DFT results

## BiZrHfSb, slab cut parallel to the (11-20) plane, approximately 10 Å thick, with Pb on the outermost Bi sites
PBEsol results
mean nearest-neighbour distance: 2.822 Å
distance between the outermost atomic planes: 8.822 Å
substituent–host NN distance in the slab: 2.920 Å

## cubic CdBa(1 1 0) (Pm-3m, no. 221), film thickness 5.9 Å
r2SCAN results
mean nearest-neighbour distance: 3.426 Å
slab thickness between the outermost nuclei: 3.185 Å
min. internuclear distance: 3.426 Å

## tetragonal Mg5Se4Te(1 0 0) (I-4m2, no. 119), film thickness 6.4 Å
HSE06 results
mean nearest-neighbour distance: 2.547 Å
slab thickness between the outermost nuclei: 4.881 Å
min. internuclear distance: 2.504 Å

## HfFePtAl (F-43m), (110) surface, 10.9 Å film
r2SCAN results
mean nearest-neighbour distance: 2.651 Å
slab thickness between the outermost nuclei: 8.992 Å
min. internuclear distance: 2.595 Å